Within HSE06 ΔSCF on r2SCAN+rVV10 geometries, a C atom (in C6H16NSi; bonded to 3 H and C; one of 4 alike) of reacted SiH3(NiPr2) (split into C6H16NSi (on Hf and O) and H (on Hf)) on bare monoclinic HfO2(001) (coverage 0.95 per nm²) (remark: not checked against measurements; the surface is metastable, as it has a lower form; other products may be lower) is found to have a core-level C 1s binding-energy shift (relative to C bonded to 3 H and C in gaseous SiH3(NiPr2)) of -0.02 eV.
Within r2SCAN ΔSCF on r2SCAN+rVV10 geometries, a C atom (in C6H18Cl2GeSbSi2; bonded to 3 H and Si; one of 6 alike) of the adsorbed product of the step O-GeCl3* + Sb(SiMe3)3 → O-GeCl2(Sb(SiMe3)2)* + SiMe3Cl (earlier: GeCl4 binds at O-H and loses Cl as HCl) on α-cristobalite SiO2(101) with 4.9 single silanols per nm² (coverage 0.61 per nm²) (remark: not checked against measurements; the product may have lower forms; less sure, as electrons probably drifted into a level that the hole pulls down) is found to have a core-level C 1s binding-energy shift (relative to C bonded to 3 H and Si in gaseous Sb(SiMe3)3) of 0.16 eV and a final-state (screening) part of the C 1s shift (relative to C bonded to 3 H and Si in gaseous Sb(SiMe3)3) of -0.45 eV.